Computed values

* SiHCH2CHCH2(ads) → CH2CHCH2(ads) + SiH(ads) on NiSi2(111) with Si termination: r2SCAN+rVV10//rev-vdW-DF2 (remark: the same calculation in rev-vdW-DF2 missed its lab check; no saddle, as the path falls straight to the products) Ea along the proposed path (from the adsorbed reactant) 0.70 eV
* cubic Al3Li [No. 221], Al vacancy defect: r²SCAN (remark: this method missed its lab check on diffusion in compounds; its lowest form is Li vacancy plus Li on Al's site) effective energy of formation of the defect at 300 °C, stoichiometric crystal 0.90 eV